[Boltzmann equation in PET-MAD, on a structure that the potential relaxed and DFT didn't] CuInSe2 (space group I-42d), temperature: 300: average lattice thermal conductivity at 300 K from the Boltzmann transport equation with a machine-learned potential = 6.08 W/m-K, lattice contribution to the thermal conductivity at 300 K, maximum over all directions (Boltzmann transport, machine-learnt potential) = 6.10 W/m-K, lowest directional lattice thermal conductivity at 300 K from the Boltzmann transport equation with a machine-learning interatomic potential = 6.05 W/m-K, max-to-min anisotropy ratio of the phonon thermal conductivity at 300 K from BTE calculations with a machine-learned force field = 1.01, average isotopically pure lattice thermal conductivity at 300 K (BTE, machine-learning potential) = 6.11 W/m-K, mode-averaged relative phonon linewidth ⟨Γ/ω⟩ (MLFF + BTE, 300 K) = 4.54 % [observed: thermal conductivity = 0.086 W/(cm K) (273 K)]
[Boltzmann equation in PET-MAD, on a structure that the potential relaxed and DFT didn't] ordered Cd0.75Zn0.25S (space group P-43m), temperature: 300: average lattice thermal conductivity at 300 K from the Boltzmann transport equation with a machine-learned potential = 10.27 W/m-K, lattice contribution to the thermal conductivity at 300 K, maximum over all directions (Boltzmann transport, machine-learnt potential) = 10.27 W/m-K, lowest directional lattice thermal conductivity at 300 K from the Boltzmann transport equation with a machine-learning interatomic potential = 10.27 W/m-K, max-to-min anisotropy ratio of the phonon thermal conductivity at 300 K from BTE calculations with a machine-learned force field = 1.00, average isotopically pure lattice thermal conductivity at 300 K (BTE, machine-learning potential) = 10.77 W/m-K, mode-averaged relative phonon linewidth ⟨Γ/ω⟩ (MLFF + BTE, 300 K) = 0.87 %
[Boltzmann equation in PET-MAD, on a structure that the potential relaxed and DFT didn't] CaTe (space group Fm-3m), temperature: 300: average lattice thermal conductivity at 300 K from the Boltzmann transport equation with a machine-learned potential = 8.47 W/m-K, lattice contribution to the thermal conductivity at 300 K, maximum over all directions (Boltzmann transport, machine-learnt potential) = 8.47 W/m-K, lowest directional lattice thermal conductivity at 300 K from the Boltzmann transport equation with a machine-learning interatomic potential = 8.47 W/m-K, max-to-min anisotropy ratio of the phonon thermal conductivity at 300 K from BTE calculations with a machine-learned force field = 1.00, average isotopically pure lattice thermal conductivity at 300 K (BTE, machine-learning potential) = 8.77 W/m-K, mode-averaged relative phonon linewidth ⟨Γ/ω⟩ (MLFF + BTE, 300 K) = 1.67 %
[Boltzmann equation in PET-MAD, on a structure that the potential relaxed and DFT didn't] Cu2ZnGeSe4 (space group Pmn21), temperature: 300: average lattice thermal conductivity at 300 K from the Boltzmann transport equation with a machine-learned potential = 5.00 W/m-K, lattice contribution to the thermal conductivity at 300 K, maximum over all directions (Boltzmann transport, machine-learnt potential) = 5.18 W/m-K, lowest directional lattice thermal conductivity at 300 K from the Boltzmann transport equation with a machine-learning interatomic potential = 4.76 W/m-K, max-to-min anisotropy ratio of the phonon thermal conductivity at 300 K from BTE calculations with a machine-learned force field = 1.09, average isotopically pure lattice thermal conductivity at 300 K (BTE, machine-learning potential) = 5.05 W/m-K, mode-averaged relative phonon linewidth ⟨Γ/ω⟩ (MLFF + BTE, 300 K) = 2.70 % [observed: Cu2ZnGeSe4 (phase not stated): thermal conductivity = 3.21 W/(m K) (300 K)]
[Boltzmann equation in PET-MAD, on a structure that the potential relaxed and DFT didn't] Rb2HfSi3O9 (space group P63/m), temperature: 300: average lattice thermal conductivity at 300 K from the Boltzmann transport equation with a machine-learned potential = 0.96 W/m-K, lattice contribution to the thermal conductivity at 300 K, maximum over all directions (Boltzmann transport, machine-learnt potential) = 1.07 W/m-K, lowest directional lattice thermal conductivity at 300 K from the Boltzmann transport equation with a machine-learning interatomic potential = 0.91 W/m-K, max-to-min anisotropy ratio of the phonon thermal conductivity at 300 K from BTE calculations with a machine-learned force field = 1.18, average isotopically pure lattice thermal conductivity at 300 K (BTE, machine-learning potential) = 1.00 W/m-K, mode-averaged relative phonon linewidth ⟨Γ/ω⟩ (MLFF + BTE, 300 K) = 5.09 %
[Boltzmann equation in PET-OMAD, on a structure that the potential relaxed and DFT didn't] TaON (space group P21/c), temperature: 300: average lattice thermal conductivity at 300 K from the Boltzmann transport equation with a machine-learned potential = 23.44 W/m-K, lattice contribution to the thermal conductivity at 300 K, maximum over all directions (Boltzmann transport, machine-learnt potential) = 25.29 W/m-K, lowest directional lattice thermal conductivity at 300 K from the Boltzmann transport equation with a machine-learning interatomic potential = 21.12 W/m-K, max-to-min anisotropy ratio of the phonon thermal conductivity at 300 K from BTE calculations with a machine-learned force field = 1.20, average isotopically pure lattice thermal conductivity at 300 K (BTE, machine-learning potential) = 23.45 W/m-K, mode-averaged relative phonon linewidth ⟨Γ/ω⟩ (MLFF + BTE, 300 K) = 0.95 %
[Boltzmann equation in PET-MAD, on a structure that the potential relaxed and DFT didn't] ZnBeTe2 (space group I-42d), temperature: 300: average lattice thermal conductivity at 300 K from the Boltzmann transport equation with a machine-learned potential = 17.34 W/m-K, lattice contribution to the thermal conductivity at 300 K, maximum over all directions (Boltzmann transport, machine-learnt potential) = 17.95 W/m-K, lowest directional lattice thermal conductivity at 300 K from the Boltzmann transport equation with a machine-learning interatomic potential = 16.13 W/m-K, max-to-min anisotropy ratio of the phonon thermal conductivity at 300 K from BTE calculations with a machine-learned force field = 1.11, average isotopically pure lattice thermal conductivity at 300 K (BTE, machine-learning potential) = 18.27 W/m-K, mode-averaged relative phonon linewidth ⟨Γ/ω⟩ (MLFF + BTE, 300 K) = 0.57 %
[Boltzmann equation in PET-MAD, on a structure that the potential relaxed and DFT didn't] CsCu3O2 (space group P-3m1), temperature: 300: average lattice thermal conductivity at 300 K from the Boltzmann transport equation with a machine-learned potential = 1.30 W/m-K, lattice contribution to the thermal conductivity at 300 K, maximum over all directions (Boltzmann transport, machine-learnt potential) = 1.64 W/m-K, lowest directional lattice thermal conductivity at 300 K from the Boltzmann transport equation with a machine-learning interatomic potential = 0.63 W/m-K, max-to-min anisotropy ratio of the phonon thermal conductivity at 300 K from BTE calculations with a machine-learned force field = 2.61, average isotopically pure lattice thermal conductivity at 300 K (BTE, machine-learning potential) = 1.31 W/m-K, mode-averaged relative phonon linewidth ⟨Γ/ω⟩ (MLFF + BTE, 300 K) = 3.51 %
[Boltzmann equation in PET-MAD, on a structure that the potential relaxed and DFT didn't] Ga2SiTe (space group I-42d), temperature: 300: average lattice thermal conductivity at 300 K from the Boltzmann transport equation with a machine-learned potential = 13.56 W/m-K, lattice contribution to the thermal conductivity at 300 K, maximum over all directions (Boltzmann transport, machine-learnt potential) = 14.02 W/m-K, lowest directional lattice thermal conductivity at 300 K from the Boltzmann transport equation with a machine-learning interatomic potential = 12.64 W/m-K, max-to-min anisotropy ratio of the phonon thermal conductivity at 300 K from BTE calculations with a machine-learned force field = 1.11, average isotopically pure lattice thermal conductivity at 300 K (BTE, machine-learning potential) = 13.98 W/m-K, mode-averaged relative phonon linewidth ⟨Γ/ω⟩ (MLFF + BTE, 300 K) = 0.52 %
[Boltzmann equation in PET-MAD, on a structure that the potential relaxed and DFT didn't] IrAsS (space group Pca21), temperature: 300: average lattice thermal conductivity at 300 K from the Boltzmann transport equation with a machine-learned potential = 34.60 W/m-K, lattice contribution to the thermal conductivity at 300 K, maximum over all directions (Boltzmann transport, machine-learnt potential) = 35.71 W/m-K, lowest directional lattice thermal conductivity at 300 K from the Boltzmann transport equation with a machine-learning interatomic potential = 32.87 W/m-K, max-to-min anisotropy ratio of the phonon thermal conductivity at 300 K from BTE calculations with a machine-learned force field = 1.09, average isotopically pure lattice thermal conductivity at 300 K (BTE, machine-learning potential) = 34.95 W/m-K, mode-averaged relative phonon linewidth ⟨Γ/ω⟩ (MLFF + BTE, 300 K) = 0.27 %
[Boltzmann equation in PET-MAD, on a structure that the potential relaxed and DFT didn't] Lu2O3 (space group Ia-3), temperature: 300: average lattice thermal conductivity at 300 K from the Boltzmann transport equation with a machine-learned potential = 10.53 W/m-K, lattice contribution to the thermal conductivity at 300 K, maximum over all directions (Boltzmann transport, machine-learnt potential) = 10.53 W/m-K, lowest directional lattice thermal conductivity at 300 K from the Boltzmann transport equation with a machine-learning interatomic potential = 10.53 W/m-K, max-to-min anisotropy ratio of the phonon thermal conductivity at 300 K from BTE calculations with a machine-learned force field = 1.00, average isotopically pure lattice thermal conductivity at 300 K (BTE, machine-learning potential) = 10.53 W/m-K, mode-averaged relative phonon linewidth ⟨Γ/ω⟩ (MLFF + BTE, 300 K) = 1.51 % [observed: thermal conductivity = 12.6 W/(m K) (single crystal, undoped)]
[Boltzmann equation in PET-OMat, on a structure that the potential relaxed and DFT didn't] Dy2MnTcO6 (space group P21/c), temperature: 300 (remark: without scattering by spins): average lattice thermal conductivity at 300 K from the Boltzmann transport equation with a machine-learned potential = 2.23 W/m-K, lattice contribution to the thermal conductivity at 300 K, maximum over all directions (Boltzmann transport, machine-learnt potential) = 2.43 W/m-K, lowest directional lattice thermal conductivity at 300 K from the Boltzmann transport equation with a machine-learning interatomic potential = 1.99 W/m-K, average isotopically pure lattice thermal conductivity at 300 K (BTE, machine-learning potential) = 2.23 W/m-K, κL along a at 300 K (MLIP, BTE) = 2.26 W/m-K, κph,b (300 K, MLIP + BTE) = 2.43 W/m-K